Calculations on WMoSe2S2 (space group P-3m1) with r2SCAN+rVV10 yield a S 3p orbital occupancy per atom of 4.3 and a normalized first moment of the occupied S 3p projected density of states about the VBM of -4.30 eV.

With r2SCAN meta-GGA, we obtain for rhombohedral AuIn2S (space group R-3m) an Au 5d orbital occupancy per atom of 9.6, a mean energy of the filled gold 5d states measured from the Fermi level of -4.72 eV, an In 5s orbital occupancy per atom of 1.3, a mean energy of the filled indium 5s states measured from the Fermi level of -5.00 eV, an In 5p orbital occupancy per atom of 1.6 and a S 3p orbital occupancy per atom of 4.6.